Ge3Si3N8 [C2], Ga substituting for Si (site 2 of 2), 1 in 6 / DFT-LDA / lattice constant a: 9.356 Å / lattice constant b: 6.694 Å / lattice constant c: 6.556 Å / mean distance from the doped site to its 4 nearest neighbours: 1.905 Å / change in volume per atom: 1.982 %
In2Ga4As3P3 [Cm] / DFT (PBEsol) / theoretical band gap: 0.46 eV
Ta2O5 [Cm] / r2SCAN meta-GGA / mean distance from Ta to its 5 nearest neighbours: 1.980 Å
Zn3CdAs8 [C222], neutral antisite Cd on the Zn sublattice (CdZn) (site 2 of 2), 24-atom supercell / WC / theoretical widest gap near the Fermi level: 0.282 eV / theoretical gap between filled and empty levels: 0.282 eV
Al4As3P [P-43m] / PBE+D3(BJ) / volume: 22.1 Å³ per atom
Zr3C2N [P-31m], (10-10) surface, 4.9 Å film / DFT (PBEsol) / mean distance to the nearest neighbour: 2.130 Å / distance between the film's outermost nuclei: 3.138 Å / shortest distance between two atoms: 2.057 Å
CaSc2ZrO6 (010) [P2_1/c], film thickness 7.7 Å / DFT (PBE) / theoretical band gap: 3.69 eV
Cu3Au-type AuAg3 (111), film thickness 4.7 Å / LDA (VWN) (remark: doubtful: it includes the strain energy of another functional's geometry) / surface energy: 1.20 J/m²
TiMoS4 [P-6m2], neutral Ti vacancy (VTi), 24-site supercell, all Δμ = 0 relative to the elemental phases / revPBE (remark: doubtful: it includes the strain energy of another functional's geometry) / formation energy: 4.66 eV
GeBi2Te4 [R-3m], sheet, 2 layers / vdW-DF-cx / theoretical band gap: 0.62 eV; vs observed: bulk GeBi2Te4 (R-3m): band gap = 0.2 eV (0 K)
MgZnGe2O6 [R3], B substituting for Ge (site 2 of 2), 1 in 8 / DFT (PBEsol) / theoretical widest gap near the Fermi level: 2.641 eV / theoretical gap between filled and empty levels: 0.000 eV
CdTiBr5Cl, two-dimensional crystal / PET-OMat-S (machine-learned potential) (remark: doubtful: the cell and its end members may not have kept one structure) / energy of mixing from CdTiCl6 and CdTiBr6 as such sheets: -1.800 meV/atom
HfZrSSe3 [P3m1], As on the Se site (AsSe) (site 1 of 3), substituted fraction x = 1/12 / HSE06 hybrid DFT / theoretical gap between filled and empty levels: 0.000 eV
In4PAs3 [Amm2] / DFT (PBEsol) / lattice constant a: 4.271 Å / lattice constant b: 8.546 Å / lattice constant c: 12.07 Å / density: 5.392 g/cm³ / mean distance to the nearest neighbour: 2.595 Å / mean distance from In to its 4 nearest neighbours: 2.615 Å
ScTaC2 [P6_3/mmc], neutral C vacancy (VC), 32-atom supercell / DFT (PBEsol) / mean outward shift of the defect site's first shell of neighbours: 0.037 Å / largest shift of a host atom: 0.161 Å
Ti2CN [P4/mmm], neutral Ti vacancy (VTi) (next to 4 C and 2 N), 32-site supercell, all Δμ = 0 relative to the elemental phases / DFT (PBEsol) / formation energy: 6.78 eV
spinel MgIn2O4, neutral O vacancy (VO), 28-site supercell, all Δμ = 0 relative to the elemental phases / r2SCAN meta-GGA / formation energy: 4.81 eV
Cu2FI [P3m1] / DFT (PBEsol) (remark: doubtful) / density of states within about 0.4 eV of the Fermi level: 0.108 states/eV per atom
2H-WSe2 [P6_3/mmc], Br on the Se site (BrSe), 25% Br-doped, under +1% (0001) epitaxial strain / r2SCAN+rVV10 / theoretical widest gap near the Fermi level: 0.403 eV / theoretical gap between filled and empty levels: 0.000 eV; vs observed: undoped WSe2 (2H, P63/mmc): band gap = 1.2 eV (bulk, indirect)
TaNbAl6 [P4/mmm], neutral Al vacancy (VAl) (next to 8 Al and 4 Nb), 32-atom supercell / DFT (PBE) / density of states within about 0.4 eV of the Fermi level: 0.304 states/eV per atom
rhombohedral Sb2Se3, two-dimensional crystal, 3 layers thick / DFT-LDA (remark: doubtful: the gap is so narrow that the bands may be crossed or inverted) / theoretical smallest direct gap: 0.188 eV; vs observed: bulk Sb2Se3 (phase not stated): smallest direct gap = 1.17 eV (polycrystal, stoichiometric)
HfTiO4 [P21212], (010) surface, 7.6 Å film / PBE+U (remark: doubtful: it includes the strain energy of another functional's geometry) / surface energy: 1.40 J/m²
ZrTi2N3 [Immm] / r2SCAN meta-GGA / lattice constant a: 3.088 Å / lattice constant b: 4.382 Å / lattice constant c: 9.275 Å
fcc Au (001), film thickness 14.6 Å / PBE+D3(BJ) / density of states within about 0.2 eV of the Fermi level: 0.265 states/eV per atom